{"formula": "bare AlAs(110) surface", "case": "reaction Bi (adatom) + As (top layer) → Bi (top layer) + As (adatom) (an adatom's exchange into the top layer), 1.36 nm² cell", "xc": "transition-state theory on rev-vdW-DF2//r2SCAN+rVV10", "remark": "not checked against measurements; a lower path may exist", "log10 of the rate constant of crossing the barrier in s⁻¹ (400 °C)": 0.7, "log10 of the rate constant of crossing the barrier in s⁻¹ (550 °C)": 2.8, "log10 of the rate constant of crossing the barrier in s⁻¹ (700 °C)": 4.3}
{"formula": "isolated Ru⁰–Pd⁰ atom pair", "case": "lowest electronic state found", "xc": "scalar-relativistic r2SCAN", "energy of the next electron configuration found above the lowest (1.5 Å apart) [eV]": 0.34, "energy of the next electron configuration found above the lowest (1.6 Å apart) [eV]": 0.49, "energy of the next electron configuration found above the lowest (1.8 Å apart) [eV]": 0.43, "energy of the next electron configuration found above the lowest (2 Å apart) [eV]": 0.82, "energy of the next electron configuration found above the lowest (2.2 Å apart) [eV]": 0.58}
{"formula": "amorphous In-Ga oxide (In:Ga = 1:5)", "case": "Ga atom (with a share of the trapped electrons; neighbours O at 1.91, 1.92 and 1.96 Å; nearest metal Ga at 2.57 Å; 1.44 Å from the defect) at an O vacancy (charge 0; the missing O was bonded to 3 Ga; nearest metals Ga at 1.4 Å, Ga at 1.5 Å, Ga at 2.3 Å, Ga at 2.7 Å and Ga at 3.4 Å)", "xc": "LAK on r2SCAN geometries", "remark": "such values missed their lab check; a learned potential made the glass; includes a lasting rearrangement of the glass; the sign means little, as η is near 1", "quadrupole coupling C_Q of ⁷¹Ga [MHz]": -17.0, "field-gradient asymmetry η": 0.90}
{"formula": "gas-phase reaction MoOCl4 + Si(OCH3)(OSiH3)3 → MoO(CH3O)Cl3 + SiCl(OSiH3)3", "case": "second reactant: a molecular model of a methoxy group; surface modeled: silica", "xc": "ωB97X-D3(BJ)", "reaction entropy at 298 K and 1 bar [J/(mol K)]": 9.1, "zero-point contribution to the reaction enthalpy [kJ/mol]": -0.2}